WC gives Y2LuScO6 (space group P-6m2, hexagonal) a calculated largest spacing between adjacent energy levels near the Fermi level of 3.033 eV and a calculated HOMO-LUMO energy gap ΔEHL of 3.033 eV. PET-OMat-S (machine-learned potential) predicts that a (100) slab of BaIn2Te4 (space group P4/nbm, tetragonal) (film 12.7 angstroms in thickness) has a surface energy of 0.14 J/m^2. PBEsol predicts that a (100) slab of BeHgS2 (space group Pmn21, orthorhombic) (film 5.5 angstroms in thickness) has a surface energy of 0.37 J/m^2. PET-OMat-S (machine-learned potential) gives TaCuZn2 (space group P4mm, tetragonal) an elastic constant C44 of 90.29 GPa, a polycrystalline Poisson's ratio ν (Hill average) of 0.296, a polycrystalline longitudinal sound velocity of 4.300 km/s, a polycrystalline shear wave velocity of 2.316 km/s and a θD from elastic constants of 314.2 K. rev-vdW-DF2 gives TiMo2NbSe8 (space group Pmm2, orthorhombic) a density of electronic states g(E) within roughly 0.4 eV on either side of the Fermi level of 0.601 states/eV per atom. AM05 predicts that Li3AgGa2Al3 (space group P-62m) has a density of electronic states g(E) within roughly 0.4 eV on either side of the Fermi level of 0.286 states/eV per atom. r2SCAN gives MgInAl (space group I4mm, tetragonal) a density of electronic states g(E) within roughly 0.4 eV on either side of the Fermi level of 0.423 states/eV per atom. HSE06 gives a neutral Cu vacancy (site 1 of 3) in Cu2InAlO4 (space group C2/m) (32-atom cell, from the pure elements) (remark: doubtful: it includes the strain energy of another functional's geometry) an E_form of 1.72 eV.